Computed values

hexagonal lanthanum fluoroselenide (P6₃/mmc, #194) was studied in r2SCAN shifted to the HSE06 gap, where its calculated onset above band gap equals 0.04 eV, its onset of direct absorption at 10 per μm equals 3.72 eV, its direct absorption at 589 nm equals 0.00 per μm and its efficiency of an ideal solar cell 0.5 μm thick by direct absorption equals 9.1 %. Within r2SCAN shifted to the HSE06 gap, Na2GeTeS4 (I-4) is found to have a calculated onset above band gap of 0.06 eV, an onset of direct absorption at 10 per μm of 2.84 eV, a direct absorption at 589 nm of 0.00 per μm and an efficiency of an ideal solar cell 0.5 μm thick by direct absorption of 8.1 %.